Calculated properties

| crystal | symmetry | functional | remark | net spin moment [μ_B/atom] |
|---|---|---|---|---|
| Y3AlN2 | P63/mmc, hexagonal | r2SCAN | - | 0.00 |
| Cu2ZnGeSe2S2 | C2 | HSE06 | - | 0.00 |
| Ag2CdSiSe3S | Cm, monoclinic | r2SCAN+rVV10 | - | 0.00 |
| ZnCr3(SO4)6 | R3, rhombohedral | r2SCAN+U | - | 0.24 |
| Ca2CdN2 | I4/mmm | r2SCAN | - | 0.00 |
| SmCoO3 perovskite | - | r2SCAN | 4f moments left out | 0.00 |
| Ca3Ir2Sn2 | Pbcm | r2SCAN+rVV10 | - | 0.00 |
| monoclinic ScOF | - | PBE0 | - | 0.00 |
| La4Sn2O | I4/mmm, tetragonal | r2SCAN | - | 0.21 |
| Nb3Al | P63/mmc, hexagonal | r2SCAN | - | 0.00 |
| La2Rh4In3 | Cmce, orthorhombic | r2SCAN | - | 0.00 |
| PdAgTl | P63/mmc | r2SCAN+rVV10 | - | 0.00 |
| PbTi2O6 | Pbcn, orthorhombic | r2SCANh | - | 0.00 |
| TiOBr | Pmmn, orthorhombic | rev-vdW-DF2 | - | 0.00 |
| Pd6AuTe | Fm-3m | r2SCAN | - | 0.00 |
| Sr2SiS4 | P21/m, monoclinic | r2SCANh | - | 0.00 |
| sulvanite Cu3NbSe4 | P-43m | HSEsol | - | 0.00 |
| Ba3InN | C2/m, monoclinic | rev-vdW-DF2 | - | 0.00 |
| Y3InO6 | Ia-3 | r2SCAN0 | - | 0.00 |
| Rb3PdO2 | P41212 | r2SCAN | the magnetic order is undecided | 0.17 |
| SrAlTaO5 | C2/c, monoclinic | HSE06 | - | 0.00 |
| CaCuIn5 | P4/mmm, tetragonal | r2SCAN | - | 0.00 |
| DyZrSn | I4/mmm | r2SCAN | 4f moments left out | 0.50 |
| CaTiF6 | Fm-3m, cubic | r2SCAN | - | 0.00 |
| Sr2ScNbO6 | P21/c, monoclinic | r2SCAN+rVV10 | - | 0.00 |
| AgZnGaTe3 | Cm, monoclinic | HSE06 | - | 0.00 |
| CdGa4As4S | R3m, rhombohedral | r2SCAN | - | 0.00 |
| VFe2B4 | Immm, orthorhombic | r2SCAN | - | 0.00 |
| K3GaS3 | P21/c, monoclinic | r2SCAN | - | 0.00 |
| CaPd6Sn4 | R-3m, rhombohedral | r2SCAN+rVV10 | - | 0.00 |
| Sr5Ga3 | I4/mcm, tetragonal | r2SCAN | - | 0.07 |
| Sr3Ni2Cu4P6 | Immm, orthorhombic | r2SCAN | - | 0.00 |